| Crystal | System | Theory | Remark | Result |
|---|---|---|---|---|
| gas-phase reaction Si(nPr)Cl3 + H2O → SiCl3(OH) + C3H8 | - | transition-state theory on CCSD(T)//PBE0-D3(BJ) | not checked against measurements; the barrier from the reactants' complex may be much higher | log10 of the rate per molecule in s⁻¹ under 100 Pa of the co-reactant (200 °C) -20.0; log10 of the rate per molecule in s⁻¹ under 100 Pa of the co-reactant (300 °C) -16.1; log10 of the rate per molecule in s⁻¹ under 100 Pa of the co-reactant (400 °C) -13.3 |
| diamond cubic Si | Ge(Si)–Hᵢ complex, net spin 0 μB at charge +1 and 1 μB at charge 0 | r2SCAN | one charge is never the lowest (negative U); such values missed their lab check | emission width at 0 K (electron capture at charge +1) 0.07 eV; emission width at 0 K (hole capture at charge 0) 0.07 eV |
| silanol-terminated SiO₂(101) in the α-cristobalite structure, αOH = 4.9 OH/nm² (single silanols only) | reaction O-SiMe2(NMe2)* + OH → O-SiMe2(NMeCH2)* + H2O (hydrogen abstraction by a radical; following O-H* + SiMe2(NMe2)2 → O-SiMe2(NMe2)* + HNMe2; the grafted Si is bonded to one O of the surface), 1.63 nm² cell | r2SCAN+rVV10 | not checked against measurements | reaction energy (from the separated reactants to the separated products) -1.06 eV; reaction energy (from the separated reactants to the adsorbed products, before desorption) -1.32 eV; desorption energy of the gaseous product 0.26 eV |
| the gas-phase reaction Si(NMe2)(OMe)3 → Si(OMe)3 + NMe2 | - | CCSD(T)//PBE0-D3(BJ) | not checked against measurements | bond dissociation enthalpy at 298 K 433.5 kJ/mol |
| pair of H atoms in an O vacancy of amorphous InGaZnO₄ (cooling rate 3 K/ps) | mean over sites | HSE06 | a learned potential made the glass; not checked against measurements | reaction energy per H of filling the vacancy from H2 gas (negative if favourable) (charge 0 when empty and 0 when filled, Fermi level at the conduction band minimum) 0.22 eV; reaction energy per H of filling the vacancy from H2 gas (negative if favourable) (charge +2 when empty and 0 when filled, Fermi level at the conduction band minimum) 0.19 eV |
| a Ga vacancy near the interface of amorphous Al2O3 on amorphous InGa3Zn2O8 | 2.2 Å into the amorphous InGa3Zn2O8 from interface 1 | r2SCAN | one site in one model; a metastable level in HSE06; the glass itself may hold the carrier; the defect moves or rebonds away from this site; the same calculation in HSE06 missed its lab check | transition level above valence band of amorphous InGa3Zn2O8 (-2/-3) 0.69 eV |
| B3 AlAs | Si(As) center, charge -1, no free-carrier scattering | PBEsol (partly with r2SCAN force constants) + T-matrix and Boltzmann transport | the same calculation in r2SCAN missed its lab check on dopants that give free carriers; the defect's scattering is probably a little low | threshold defect concentration (lowering the lattice thermal conductivity at 300 K by 10%) 2.3e+19 cm⁻³; threshold defect concentration (lowering the lattice thermal conductivity at 300 K by 50%) 3.5e+20 cm⁻³ |
| reaction FeI(CO)₄(g) + e⁻ → Fe(CO)₄⁺(g) + I⁻(g) + e⁻ | - | B2GP-PLYP-D3(BJ)//ωB97X-D3(BJ) | not checked against measurements; a ground state's spin is unsure | thermochemical threshold energy at 0 K 7.00 eV |